A-type Pr2O3 [P-3m1], electrons | HSE | thermopower S with 1e+18 carriers/cm³ at 600 K -621 μV/K | thermopower S with 1e+19 carriers/cm³ at 600 K -424 μV/K | thermopower S with 1e+20 carriers/cm³ at 600 K -236 μV/K | thermopower S with 1e+21 carriers/cm³ at 600 K -112 μV/K